Calculated properties

Q: What does DFT (r2SCAN) give for keatite (SiO<sub>2</sub>) (#96) (-1.5% uniaxial strain parallel to [110]) (remark: doubtful)?
A: The hole mass (harmonic mean over directions) is 2.853 m_e.

Task: estimate the DFT-LDA result for CdPb2ZnO4 (Imm2) (remark: doubtful).
Answer: hole mass (harmonic mean over directions) 1.388 m_e

Task: estimate the SOGGA result for C<sub>4</sub>H<sub>5</sub>N<sub>3</sub>O<sub>2</sub> (#1) (+2% uniaxial strain parallel to [010]).
Answer: hole mass (harmonic mean over directions) 1.808 m_e

Task: estimate the DFT (PBEsol) result for ordered In<sub>0.6</sub>Al<sub>0.2</sub>Ga<sub>0.2</sub>P<sub>0.4</sub>As<sub>0.6</sub> (#6) (remark: doubtful: the gap is so narrow that the bands may be inverted).
Answer: hole mass (harmonic mean over directions) 0.070 m_e

Q: What does r2SCAN+D4 give for BaP<sub>2</sub>O<sub>4</sub>H<sub>4</sub> (#68) (-0.5% uniaxial strain parallel to [001])?
A: The hole mass (harmonic mean over directions) is 1.511 m_e.

Task: estimate the rVV10 result for C<sub>10</sub>H<sub>12</sub>N<sub>2</sub>O<sub>4</sub> (#2).
Answer: hole mass (harmonic mean over directions) 1.867 m_e

Q: What does r2SCAN+D3(BJ) give for cinnabar (HgS) (strained +1.5% in shear between [1-100] and [11-20])?
A: The hole mass (harmonic mean over directions) is 1.073 m_e, the energy relative to the unstrained cell is 0.243 meV/atom and the shear stress is 0.217 GPa.

Q: What does r2SCAN+D3(BJ) give for VPO<sub>5</sub> (#129)?
A: The hole mass (harmonic mean over directions) is 1.837 m_e and the median energy of the optical transitions is 6.065 eV.